1. interstitial hydrogen in amorphous indium gallium zinc oxide (In:Ga:Zn = 3:1:2), realization no. 4 of the 168-atom cell: HSE06 (relaxed in HSE06) (remark: a learned potential made the glass; the activation energy is too high, to judge by measurements) long-range Em from the lowest-energy site in the +1 charge state 1.24 eV
2. an O vacancy in amorphous In2O3, 180-atom sample no. 6: HISS (remark: a learned potential made the glass; not checked against measurements; corrected for the glass's own relaxation) long-range Em from the lowest-energy site in the +2 charge state 1.22 eV
3. interstitial H in a-InGaZnO4 cooled at a rate of 270 K ps⁻¹, averaged across samples: DD-PBE0 (remark: a learned potential made the glass; the activation energy is too high, to judge by measurements) long-range Em from the lowest-energy site in the +1 charge state 1.40 eV
4. H interstitial in an amorphous In-Zn mixed oxide (In:Zn = 1:3 by moles of metal), realization no. 3 of the 153-atom cell: HISS (remark: a learned potential made the glass; the activation energy is too high, to judge by measurements) long-range Em from the lowest-energy site in the +1 charge state 1.54 eV